BaSrCa2Sn2 (Pmn21), K substituting for Ca (site 2 of 2), 1 in 8 by DFT-PBEsol => calculated widest band gap in the vicinity of the Fermi level 0.222 eV, calculated energy gap between occupied and unoccupied states 0.000 eV
ordered W0.5Mo0.5Te2 (P-6m2) by HSE06@PBE => calculated widest band gap in the vicinity of the Fermi level 1.152 eV, calculated energy gap between occupied and unoccupied states 1.152 eV